First-principles data

Within PBEsol, neutral Li_i in Hf2ZrTiO8 (space group Cmm2, orthorhombic) (cell size N_atoms = 24) is found to have a net spin moment of the cell of 1 μB and a largest spin moment on one atom of 0.508 μB. Within rev-vdW-DF2, substitutional vanadium on the zirconium site in TiZrS3Se (space group P3m1, trigonal) (site fraction 1/4) is found to have a net spin moment of the cell of 0.956 μB and a largest spin moment on one atom of 0.843 μB.